Q: What does r²SCAN give for NbHfB2 in Amm2?
A: The B_0 is 233 GPa.

Task: estimate the r²SCAN result for K4BaTa6Si4O26 in Amm2.
Answer: formation enthalpy -3.06 eV atom⁻¹

Task: estimate the DD-r2SCANH with spin-orbit coupling result for raspite (PbWO4) in P21/c.
Answer: minimum direct energy gap less the fundamental gap with the dielectric-dependent hybrid DD-r²SCANH 0.03 eV

Q: What does r²SCAN give for B in an interstitial position in WC-type niobium nitride in P-6m2?
A: The B–host binding energy for a single guest atom is -4.06 eV, the partial atomic volume of a single added B atom is 5.8 Å³ and the change in total magnetization of the cell upon insertion of one B atom is 0.00 μ_B.